Zr12ON3 (P312) was studied in MACE-MPA-0 (machine-learned potential), where its average volume per atom equals 18.2 Å^3/atom.

Fe13Co3 (#123) was studied in HSE06, where its average volume per atom equals 12.1 Å^3/atom.

Ag2Ga2GeO6 (#12) was studied in MACE-MPA-0 (machine-learned potential), where its average volume per atom equals 13.3 Å^3/atom.

AlBiSe (#11) was studied in HSE06+D3, where its average volume per atom equals 30.4 Å^3/atom.

Hf2CuIn (I4/mmm) was studied in PET-OMat-S (machine-learned potential), where its average volume per atom equals 19.2 Å^3/atom.

Within PET-OMat-S (machine-learned potential), Sc3ZnGa3Ge2 (#189) is found to have an average volume per atom of 18.1 Å^3/atom.

Within PBEsol, Ba4Mg4SiGe3 (#6) is found to have an average volume per atom of 27.4 Å^3/atom.

Cu2CdSiSSe3 (#8) was studied in r2SCAN, where its average volume per atom equals 21.5 Å^3/atom.

Within r2SCAN, Ta6V2Pd (#71) is found to have an average volume per atom of 16.6 Å^3/atom.

LaIrAl2 (#63) was studied in MACE-MPA-0 (machine-learned potential), where its average volume per atom equals 20.8 Å^3/atom.

Within MACE-MPA-0 (machine-learned potential), LaScPd2 (P4/mmm) is found to have an average volume per atom of 21.2 Å^3/atom.

YbNi2P2 (#139) was studied in r²SCAN+rVV10, where its average volume per atom equals 13.6 Å^3/atom.